First-principles data

1. zinc-blende CdTe (F-43m), interstitial Na: r2SCAN+rVV10 with HSE06 band edges + a hydrogenic model with r2SCAN's band mass (remark: a lower state may be missing; spin-orbit coupling matters here, and is left out) E(0/+) - E_VBM 1.56 eV, E_CBM - E(0/+) 0.01 eV
2. monoclinic zirconium oxide (P21/c, monoclinic), interstitial C (C_i), spin-polarized, total moment 1 μB at charge state -1 and 0 μB at charge state -2, not the lowest-energy structure but a metastable one at charge state -1: HISS (remark: one charge is never the lowest (negative U); this method missed its lab check) E(2-/-) - E_VBM 3.87 eV, E_CBM - E(2-/-) 2.27 eV
3. cubic lanthanum(III) oxide (Ia-3, cubic), Ag replacing La (Ag_La), Wyckoff 24d, CN = 6 (O), d_avg = 2.45 Å: r2SCAN with HSE06 band edges (remark: less sure for a partly filled d or f shell; r2SCAN misplaces the host's 4f levels; a charge may not be stable; the host's gap may be too narrow) E(-/0) - E_VBM 1.73 eV, E_CBM - E(-/0) 3.19 eV, E(2-/-) - E_VBM 1.90 eV, E_CBM - E(2-/-) 3.02 eV
4. ordered Ga0.125Al0.875N (Cm, monoclinic), Sc replacing Al (Sc_Al), atomically ordered alloy, substitution at the 2a Wyckoff site, 4 neighbouring N atoms, average site–N distance 1.90 Å: r2SCAN with HSE06 band edges + a polaron self-interaction correction (remark: less sure for a partly filled d or f shell; a charge may not be stable; the host's gap may be too narrow) E(0/+) - E_VBM 0.04 eV, E_CBM - E(0/+) 5.19 eV
5. diamond cubic elemental silicon (Fd-3m, cubic), Au–Li defect pair (Au_Si–Li_i), most stable geometry for each charge state: DD-r2SCAN (remark: the spin is unsure) E(-/0) - E_VBM 0.74 eV, pressure dependence of the (0/-1) level above E_V, d(E_T − E_V)/dP -2 meV/GPa, rate of change with pressure of E_C − E_T for the (0/-1) level -15 meV/GPa
6. Ge4Se3S (P-1), Sb on S's site, an ordered alloy: DFT-HSE06 (remark: may be too deep; not checked against measurements) E(-/0) - E_VBM 0.35 eV, E_CBM - E(-/0) 1.11 eV
7. alpha-arsenic(III) telluride (C2/m, monoclinic), interstitial Ag (Ag_i): HSE06 + a hydrogenic model with r2SCAN's band mass (remark: a lower state may be missing; spin-orbit coupling matters here, and is left out; less sure for a partly filled d or f shell; this method missed its lab check) E(0/+) - E_VBM 0.73 eV, E_CBM - E(0/+) 0.00 eV
8. 4H-carborundum, As–H defect pair (As_Si–H_i), Si(h) site, total magnetization 0 μ_B (q = +2) and 1 μ_B (q = +1), metastable structure at q = +1: DFT-r2SCAN (remark: one charge is never the lowest (negative U); the pair isn't bound at some charges; this method missed its lab check) E(+/2+) - E_VBM 1.57 eV, E_CBM - E(+/2+) 1.04 eV